DFT results

- InGa5P3As3 (space group Pmm2), neutral As-on-Ga antisite (next to 4 As), 24-atom cell: r2SCAN mean radial displacement of the defect's first coordination shell (positive outward) 0.138 angstrom, largest displacement magnitude among host-lattice atoms 0.161 angstrom
- CHfNbSn (space group No. 186), (112̄0)-oriented surface, thickness t = 8.1 Å: HSE06 computed energy gap 0.00 eV
- AgIn₂MnSe₄ (space group No. 121), neutral Ag-on-In antisite defect, supercell size: 32 atoms: r2SCAN D(E) averaged from about 0.4 eV below to about 0.4 eV above EF 0.194 states/eV per atom, degree of spin polarisation around EF -24.11 %, net spin magnetic moment per cell 19.31 Bohr magnetons, max. atomic spin moment ms 4.400 Bohr magnetons
- As₆Os₅Ru₄ (space group No. 146): LDA D(E) averaged from about 0.4 eV below to about 0.4 eV above EF 0.722 states/eV per atom
- Al₂AsGa₂P₃ (space group No. 156), neutral P-on-Al antisite defect (next to 4 P), 32-atom host supercell, chemical potentials taken from the elemental phases: PBEsol defect formation energy 2.56 eV
- CrPt₇ (space group No. 225): HSE06 D(E) averaged from about 0.4 eV below to about 0.4 eV above EF 0.874 states/eV per atom, max. atomic spin moment ms 3.648 Bohr magnetons
- WPt14Pd (space group P4/mmm): r2SCAN lattice parameter a 5.575 angstrom, c lattice constant 7.847 angstrom
- In2Ga4Te3S3 (space group Cm): r2SCAN+D3(BJ)-ATM formation enthalpy -0.56 eV atom⁻¹
- C54 Al₂Ru, Cu incorporated on the Ru sublattice, 1 in every 8 substituted: PBEsol substitution energy E_sub 2.70 eV
- La₂Rh₃Zn (space group No. 166): mTASK D(E) averaged from about 0.4 eV below to about 0.4 eV above EF 0.405 states/eV per atom
- CaZn2Al2 (space group I4/mmm): HSE06 D(E) averaged from about 0.2 eV below to about 0.2 eV above EF 0.299 states/eV per atom
- LaFeCN (space group P4/nmm), (100) surface, 7.2 Å film: MS1 work function φ 2.67 eV
- B₂LaNi₈Zr (space group No. 191): HSE06 D(E) averaged from about 0.4 eV below to about 0.4 eV above EF 0.391 states/eV per atom
- Mn2FeB2 (space group P4/mbm), (101) surface, 5.1 Å film: BEEF-vdW magnetic moment 1.12 μB/atom
- Ni₄O₈Sr (space group No. 166), N incorporated on the Ni sublattice (site 1 of 2), dopant: N, 6.25%: HSE06 net spin magnetic moment per cell 7 Bohr magnetons
- Hf₃Se₁₀Zr₂ (space group No. 12): rev-vdW-DF2 (remark: doubtful) electron band mass 0.47 m₀
- Ru₃W (space group No. 139), (100)-oriented surface, thickness t = 3.8 Å: TM work function φ 4.67 eV
- B₂MnW₂ (space group No. 127), neutral B interstitial, supercell size: 30 atoms: r2SCAN (remark: not the ground state) D(E) averaged from about 0.4 eV below to about 0.4 eV above EF 0.382 states/eV per atom, degree of spin polarisation around EF -8.53 %, net spin magnetic moment per cell 13.48 Bohr magnetons, max. atomic spin moment ms 2.486 Bohr magnetons
- W2Pd (space group P4/nmm): vdW-DF2 D(E) averaged from about 0.4 eV below to about 0.4 eV above EF 0.837 states/eV per atom
- HfTi5Nb2N8 (space group I4/mmm): PBEsol B0 304 GPa
- Fe₄GaSc (space group No. 216), W incorporated on the Sc sublattice, 1 in every 4 substituted: r2SCAN+rVV10 D(E) averaged from about 0.4 eV below to about 0.4 eV above EF 0.770 states/eV per atom, degree of spin polarisation around EF -24.13 %, net spin magnetic moment per cell 33.71 Bohr magnetons, max. atomic spin moment ms 2.509 Bohr magnetons
- Fe4Ge (space group I4/m), (110) surface, 4.4 Å film: PBEsol work function φ 4.37 eV
- La₆N₂Sn₃ (space group No. 139): r2SCAN computed energy gap 0.00 eV
- NbRu₂V (space group No. 123), (110)-oriented surface, thickness t = 6.2 Å: r2SCAN+rVV10 D(E) averaged from about 0.2 eV below to about 0.2 eV above EF 0.915 states/eV per atom
- AgCu₂In₂Ni (space group No. 156), Pd incorporated on the Ag sublattice, 1 in every 6 substituted: HSE06 D(E) averaged from about 0.4 eV below to about 0.4 eV above EF 0.249 states/eV per atom
- As₃Ba₂Pd₃ (space group No. 71), neutral Pd vacancy defect (site 2 of 4), 32-atom host supercell, chemical potentials taken from the elemental phases: GAM (remark: doubtful: it includes the strain energy of another functional's geometry) defect formation energy 0.91 eV
- KUO3 (space group Pm-3m): SevenNet-l3i5 (machine-learned potential) highest Γ-point phonon frequency of the simulation cell 676.8 1/cm
- Ca₂CuPd₂ (space group No. 43), (100)-oriented surface, thickness t = 7.2 Å: PBEsol D(E) averaged from about 0.2 eV below to about 0.2 eV above EF 0.424 states/eV per atom
- CrAlSe3 (space group Cmc21), neutral Al vacancy, 30-atom cell, from the pure elements: r2SCAN+rVV10 (remark: doubtful) defect formation energy 4.50 eV
- Ba6Pt2Au (space group P-31m): r2SCAN+SOC D(E) averaged from about 0.4 eV below to about 0.4 eV above EF 0.671 states/eV per atom
- AsScTe (space group No. 129), (100)-oriented surface, thickness t = 5.8 Å: HSE06 work function φ 4.78 eV
- Mg2Sc2Au2AgZn (space group P-4m2), neutral Au-on-Zn antisite, 32-atom cell: HSE06 D(E) averaged from about 0.4 eV below to about 0.4 eV above EF 0.434 states/eV per atom